DFT results

Within DFT-LDA, MgYPt2 in Fm-3m is found to have a softest optical mode frequency at q = 0 (negative if unstable) of 74.04 cm^-1.

LaInSe2 in R3m was studied in rVV10, where its softest optical mode frequency at q = 0 (negative if unstable) equals 43.69 cm^-1.

CaRh4P3 in P4/mmm was studied in GGA-PBEsol, where its softest optical mode frequency at q = 0 (negative if unstable) equals 94.20 cm^-1, its phonon resistivity ρph perpendicular to c at T = 300 K equals 17.89 μΩ cm, its e-ph resistivity at 300 K (I ∥ c) equals 18.55 μΩ cm, its electron-phonon interaction constant lambda equals 0.228 and its electron MFP at 300 K equals 13.86 nm.

Within GGA-PBEsol, CaLu2SbN in P4/mmm is found to have a softest optical mode frequency at q = 0 (negative if unstable) of 84.35 cm^-1.

SrGeV2O8 in C2/m was studied in r²SCAN, where its softest optical mode frequency at q = 0 (negative if unstable) equals 50.13 cm^-1, its mean clamped-ion dielectric constant equals 3.600 and its directionally averaged long-wavelength refractive index equals 1.897.

Within r²SCAN, Hg2Zn4TeSSe4 in C2 (+1.2% shear strain between [100] and [010]) is found to have a softest optical mode frequency at q = 0 (negative if unstable) of 20.66 cm^-1.

BaTeWO6 in P3 was studied in GGA-PBEsol, where its softest optical mode frequency at q = 0 (negative if unstable) equals 65.07 cm^-1, its mean clamped-ion dielectric constant equals 4.290, its directionally averaged long-wavelength refractive index equals 2.071 and its ne − no equals -0.427.

SrRhAs in P6_3/mmc was studied in PET-OMat-S (machine-learned potential), where its softest optical mode frequency at q = 0 (negative if unstable) equals 58.38 cm^-1.

Within PET-OMat-S (machine-learned potential), AgCuMgSiSe4 in I-4 is found to have a softest optical mode frequency at q = 0 (negative if unstable) of 46.24 cm^-1.

Na4CaSb2 in R-3m was studied in GGA-PBEsol, where its softest optical mode frequency at q = 0 (negative if unstable) equals 61.54 cm^-1.

Y2ScGaN4 in Pmmm (on the lattice of Y2ScInN4) was studied in r²SCAN, where its softest optical mode frequency at q = 0 (negative if unstable) equals -241.0 cm^-1.

Within SevenNet-l3i5 (machine-learned potential), MgLuNi2P2 in P-3m1 is found to have a softest optical mode frequency at q = 0 (negative if unstable) of 106.8 cm^-1.